Calculated properties

We ran RPBE//rev-vdW-DF2 on the reaction Ru(CH2C(CH)CH2)* → Ru* + CH2C(CH)CH2* on Ru(0001) (remark: this method puts whole depositions too far uphill) and found that its reaction energy at infinite separation of the adsorbed species is 0.28 eV. When the reaction CpH* → (Cp)* + H* on Rh(111) precovered with 7.9 CO per nm² (1.01 nm² of surface per periodic cell) is calculated with RPBE//rev-vdW-DF2 (remark: not checked against measurements), the reaction energy at infinite separation of the adsorbed species is -0.38 eV. When the reaction O-H* + Ru(acac)2(CO)2 → O-Ru(acac)(CO)2* + Hacac (Ru(acac)2(CO)2 = bis(acetylacetonato)dicarbonylruthenium) on amorphous SiO2 with 4.1 OH per 100 Å² of surface (cell footprint 1.45 nm²) is calculated with ωB97M-V//r²SCAN+rVV10 (remark: not checked against measurements; one patch of a glass that a learned potential made; the slab has a lower form), the ΔE, separated reactants → adsorbed products is -1.00 eV, the reaction energy including product desorption, relative to the separated reactants is 1.06 eV, the reaction energy from the separated reactants to the separated products, with the surface annealed is 0.73 eV and the energy of desorption of the volatile product is 2.06 eV. We ran rev-vdW-DF2 on the elementary step acac* + HCOOH* -> Hacac* + HCOO* on the Cu(111) surface (Hacac: acetylacetone (enol), acac: acetylacetonate) (remark: not checked against measurements) and found that its reaction energy at infinite separation of the adsorbed species is -0.46 eV. We ran PBE0-D3(BJ) on r²SCAN+rVV10 geometries on the reaction Si-CH3 + HF → Si-F + CH4 of one molecule with one Si-CH3 bond in amorphous organosilicate dielectric (SiCOH) averaging 0.33 methyl groups per silicon atom (simulated as Si30C10O55H30) (scission of one 1.83 Å bond chosen for its low-lying transition state, with 3 O and 1 C around the attacked silicon and 3 H and 1 Si around the leaving carbon, whose other bonds lie 109°, 111° and 113° from it) (remark: the same calculation in r2SCAN+rVV10 missed its lab check on reaction energies; the glass is a bond-switching model) and found that its energy of reaction (referenced to the free gas and pristine glass, with the byproduct desorbed to the gas phase, negative when favorable) is -1.33 eV. We ran r²SCAN+rVV10//rev-vdW-DF2 on splitting of chemisorbed SiCl2F2 into adsorbed SiCl2F and a fluorine adatom on Si-terminated WSi2(112) with the tetragonal structure (remark: not checked against measurements) and found that its reaction energy at infinite separation of the adsorbed species is -1.30 eV. We ran RPBE//rev-vdW-DF2 on the reaction Mo(CH2CHCH2)Cp(CO)* → Mo(CH2CHCH2)(CO)* + (Cp)* on Mo(321) (remark: this method puts whole depositions too far uphill) and found that its reaction energy at infinite separation of the adsorbed species is -1.09 eV. When the reaction Al(Me-amd)(C2H5)2* → Al(C2H5)2* + Me-amd* on Al-terminated RuAl(100) (Me-amd: N,N'-dimethylacetamidinate) is calculated with r²SCAN+rVV10//rev-vdW-DF2 (remark: this method puts whole depositions too far uphill), the reaction energy at infinite separation of the adsorbed species is 0.27 eV. When the reaction O-H* + MoCl5 → O-MoCl4* + HCl at a full inhibitor layer of ethanol (bound by EtOH + OH* → C2H5O* + H2O; 5.4 per nm²) on amorphous Al2O3 with 7.2 OH per 100 Å² of surface (cell footprint 1.11 nm²) is calculated with r²SCAN+rVV10 (remark: not checked against measurements; one patch of a glass that a learned potential made; the slab has a lower form), the reaction energy including product desorption, relative to the separated reactants is -0.26 eV. When the reaction CH3C(CH)NCCHN* → CH3C(C)NCCHN* + H* on Al/Co-terminated CoAl(110) is calculated with optB88-vdW//rev-vdW-DF2 (remark: not checked against measurements), the reaction energy at infinite separation of the adsorbed species is -0.28 eV. We ran HSE06-D3(BJ)//r²SCAN+rVV10 on the reaction SnH3* → SnH* + H2(g) (elimination from an adsorbed fragment; the group's H leaves with one of its own H atoms) at two bonded surface atoms (Si-SnH3 and Si-H) on otherwise hydrogen-terminated Si(110) surface (cell cross-section 1.25 nm² parallel to the surface) (remark: not checked against measurements; the surface rearranged as it relaxed) and found that its ΔE_rxn (separated products) is 0.55 eV, its pre-desorption reaction energy (to adsorbed products) is 0.42 eV and its energy required to desorb the gaseous product is 0.13 eV. We ran rev-vdW-DF2 on the abstraction of one CH3CH(CH2)CH3 ligand from Al(CH3CH(CH2)CH3)3F* by IrF5* to yield Al(CH3CH(CH2)CH3)2F* and Ir(CH3CH(CH2)CH3)F5* on Al/Ir-terminated IrAl(110) (remark: this method puts whole depositions too far uphill; a bond is so stretched that an adsorbate may be little more than its pieces) and found that its reaction energy at infinite separation of the adsorbed species is -0.77 eV. When the reaction Ni(tmeda)* → Ni(CH3N(CH2)CH2CH2N(CH3)CH3)* + H* on Ni/Si-terminated NiSi(111) (tmeda: tetramethylethylenediamine) is calculated with RPBE//rev-vdW-DF2 (remark: this method puts whole depositions too far uphill), the reaction energy at infinite separation of the adsorbed species is -0.43 eV. We ran rev-vdW-DF2 on the elementary step acac* + CH3OH* -> Hacac* + CH3O* on the Ir(211) surface (Hacac: acetylacetone (enol), acac: acetylacetonate) (remark: not checked against measurements) and found that its reaction energy at infinite separation of the adsorbed species is -0.17 eV. When the etch step *WOCl2 + *Cl → WOCl3(g) (the W is an adatom, and takes Cl from the terrace) on (110) surface of tungsten carrying 5.3 Cl per nm² on the terrace (simulation cell with a 1.13 nm² cross-section parallel to the surface) is calculated with rev-vdW-DF2//r²SCAN+rVV10 (remark: not checked against measurements), the energy change of the surface reaction up to the adsorbed products, without desorption is 0.32 eV and the ΔEr to the lowest-energy adsorbed product found is -0.01 eV. When the reaction Ta(Cp)* → Ta(cyclo[CCHCHCHCH])* + H* on Al-terminated Al3Ta(110) is calculated with r²SCAN+rVV10//rev-vdW-DF2 (remark: this method puts whole depositions too far uphill), the reaction energy at infinite separation of the adsorbed species is 0.97 eV. We ran RPBE//rev-vdW-DF2 on H atom transfer from adsorbed CH4 to the Si-terminated NiSi2(111) surface, leaving CH3* (remark: not checked against measurements) and found that its reaction energy at infinite separation of the adsorbed species is -0.19 eV. We ran r²SCAN+rVV10//rev-vdW-DF2 on the reaction Ti(CH3CH(CH3)O)3(NH)* → Ti(CH3CH(CH3)O)3N* + H* on N/Ti-terminated TiN(100) (remark: this method puts whole depositions too far uphill) and found that its reaction energy at infinite separation of the adsorbed species is 0.84 eV. We ran r²SCAN+rVV10//rev-vdW-DF2 on bond scission in CH2NH* yielding CH2N* + H* on hexagonal MoSi2(10-11) terminated by Si atoms (remark: not checked against measurements) and found that its reaction energy at infinite separation of the adsorbed species is 0.12 eV. When CH2CH* dissociation to CH2* and CH* on the silicon-terminated (021) surface of C49-phase TiSi2 (a < c < b setting) is calculated with rev-vdW-DF2 (remark: not checked against measurements), the reaction energy at infinite separation of the adsorbed species is -0.27 eV.